Computed values

## (2×2) adatom and rest-atom reconstruction of bare Si(111), surface Si atom (bonded to 3 Si, and to C of the adsorbate; 1.1 Å below the adsorbate-free surface's top heavy atom) beside intact adsorbed acetic acid, adsorbed at an areal density of 0.65/nm²
r²SCAN ΔSCF on r²SCAN+rVV10 geometries results
remark: the real surface's full reconstruction is left out; at best metastable, as a reacted form is lower; a bond of the surface opens
core-level Si 2p3/2 binding energy (from the vacuum level of the adsorbate-free surface, calibrated to one measured line): 104.29 eV
core-level Si 2p3/2 binding-energy shift (relative to the substrate's own line): 0.22 eV
initial-state part of the Si 2p3/2 shift (relative to the substrate's own line): 0.03 eV
final-state (screening) part of the Si 2p3/2 shift (relative to the substrate's own line): 0.19 eV